DFT results

We ran r2SCAN+rVV10 on the reaction O-TaCl2(OH)2* + H2O → O-TaCl(OH)3* + HCl (co-reactant's ligand exchange; following O-H* + TaCl5 → O-TaCl4* + HCl and then O-TaCl4* + H2O → O-TaCl3(OH)* + HCl and then O-TaCl3(OH)* + H2O → O-TaCl2(OH)2* + HCl; the grafted Ta is bonded to one O and one OH of the surface) on α-cristobalite SiO₂(101) slab with 4.9 single Si–OH groups per square nanometer of surface (periodic cell with a 1.63 nm² cross section) (remark: the saddle may be that of another motion; charges from the smooth valence density) and found that its Bader charge of the reacting Ta atom at the transition state is 2.90 e, its Bader charge of the reacting Cl atom at the transition state is -0.51 e, its Bader charge of the reacting O atom at the transition state is -1.25 e and its Bader charge of the reacting H atom at the transition state is 0.46 e.